r2SCAN+rVV10 run on bare (100) face of TiN, reaction AlMe2(OiPr) → C5H12AlO* + H* (by C-H scission, on the surface's metal atoms; AlMe2(OiPr) = isopropoxodimethylaluminium), supercell area of 1.16 nm² (remark: not checked against measurements) finished: energy change of reaction from isolated reactants to adsorbed products = -1.82 eV
PBEsol run on Al [Fm-3m, no. 225], Re solute substituting for Al at the edge dislocation with Burgers vector 1/2⟨110⟩, 1/2⟨110⟩(111) slip system, dislocation line along ⟨112⟩, one defect every 9.8 Å along the dislocation (remark: the same calculation in r2SCAN missed its lab check) finished: dislocation binding energy Eb (Eb > 0 means attraction) = 0.07 eV
harmonic transition-state theory on rev-vdW-DF2 run on elementary step CH2CH(CH2)O* + O* → CH2CH(CH)O* + OH* on Ir(211) (remark: this method missed its lab check on barriers) finished: log10 of the forward rate constant in s⁻¹ at 200 °C, per site at unit coverages = -3.0, log10 of the forward rate constant in s⁻¹ at 300 °C, per site at unit coverages = -0.2, log10 of the forward rate constant in s⁻¹ at 400 °C, per site at unit coverages = 1.7, 300 °C reverse rate constant per site at unit coverages, log10(k/s⁻¹) = -1.0
r2SCAN+rVV10 run on clean copper (111) surface, MoO2Cl2 adsorbed on a full inhibitor layer of pyridine (bound by pyridine → C5H4N* + ½ H2; 4.7 per nm²), less one molecule per cell,, supercell area of 1.48 nm² (remark: the inhibitors move aside, over an unknown barrier) finished: shortest O–Cu distance between the molecule and the surface (O in the molecule, Cu in the surface) = 2.04 Å, shortest Mo–Cu distance between the molecule and the surface (Mo in the molecule, Cu in the surface) = 2.56 Å, Mo height of the precursor above the pristine layer's top heavy atom = -2.0 Å, net Bader charge of the adsorbed molecule = -1.09 e